DFT results

Formula & Space group & Functional & Result \\
\hline
Sr2CaSbO6 & #12 & r2SCAN meta-GGA & quadrupole coupling size (Ca) 1.09 MHz; highest NQR line (Ca) 0.231 MHz; field gradient Vzz (Sb) -1.09 ×10²¹ V/m²; field gradient's asymmetry (Sb) 0.56; quadrupole coupling size (Sb) 14.3 MHz; highest NQR line (Sb) 4.07 MHz \\
RbNiRhS3 & #11 & r2SCAN meta-GGA & quadrupole coupling size (Ni) 16.7 MHz; highest NQR line (Ni) 8.55 MHz; field gradient Vzz (Rh) 1.78 ×10²¹ V/m²; field gradient's asymmetry (Rh) 0.76 \\
HgSb2I6 & #162 & r2SCAN+rVV10 & quadrupole coupling size (I) 749 MHz; highest NQR line (I) 224 MHz \\
RbNbO(P2O7) & #14 & r2SCAN meta-GGA & quadrupole coupling size (Nb) 48.1 MHz; highest NQR line (Nb) 7.99 MHz \\
CsRb2SbCl6 & #146 & r2SCAN+rVV10 & quadrupole coupling size (Sb) 22.7 MHz; highest NQR line (Sb) 6.80 MHz \\
Y8PdGe3Te4 & #166 & r2SCAN+rVV10 & quadrupole coupling size (Ge) 7.49 MHz; highest NQR line (Ge) 1.15 MHz \\
BaZnSn3 & #107 & r2SCAN meta-GGA & quadrupole coupling size (Zn) 2.28 MHz; highest NQR line (Zn) 0.684 MHz \\
SrHgAl2Br8 & #148 & r2SCAN+rVV10 & quadrupole coupling size (Al) 6.74 MHz; highest NQR line (Al) 2.02 MHz \\